DFT results

crystal  system  functional  remark  greatest recoil energy of any of the slab's H atoms [eV]
rearranged amorphous Si₃N₄ with NH₂ and NH groups  one impact of a neutral 35 eV Ar atom, at normal incidence, lateral offsets 1.12 Å from N (4.2 Å down from the top) and 0.41 Å from Si (5.2 Å down from the top), surface at 0 K  r²SCAN molecular dynamics  one trajectory, not a mean; a learned potential made the glass  0.53